{"compound": "(Li, Si)-codoped AlN in the rocksalt structure (8.33% and 16.7% of cation sites, respectively)", "system": "fully relaxed, single Al36Si8Li4N48 SQS", "method": "DFT (r2SCAN)", "remark": "not checked against measurements", "a-axis length [Å]": 4.019}
{"compound": "co-substituted layered hexagonal Al0.67Sc0.33N (no buckling allowed) with Hf at a cation fraction of 8.33% and C at an anion fraction of 8.33%", "system": "fully relaxed, single Al28Sc16Hf4C4N44 SQS", "method": "DFT (LDA)", "remark": "not checked against measurements", "a-axis length [Å]": 3.446, "unit-cell parameter c [Å]": 4.321}